## conversion of surface-bound CH3CH(CH3)OH to surface-bound CH3CH(CH2)OH and one H adatom on Mo(110) with acac preadsorbed at an areal density of 2.3 nm⁻², 1.75 nm² cell, acac: acetylacetonate
r2SCAN+rVV10//rev-vdW-DF2 results
remark: the same calculation in rev-vdW-DF2 missed its lab check on clean surfaces' barriers; the layer has a lower arrangement that the search missed; any barrier to entering the layer is left out
energy of the transition state relative to the gas-phase reactant: -0.05 eV

## reaction Ru(dmpd)2* → Ru(dmpd)* + dmpd* on Ru(0001) precovered with 5.0 H per nm², 1.59 nm² cell, dmpd: 2,4-dimethylpentadienyl
rev-vdW-DF2 results
remark: this method missed its lab check on clean surfaces' barriers; the barrier may be far too high, as the path may not begin at the reactant's lowest pose; the search may have missed a lower arrangement of the layer; any barrier to entering the layer is left out; DFT didn't follow the whole path; the saddle is mainly another motion than the bond's breaking
energy of the transition state relative to the gas-phase reactant: -0.48 eV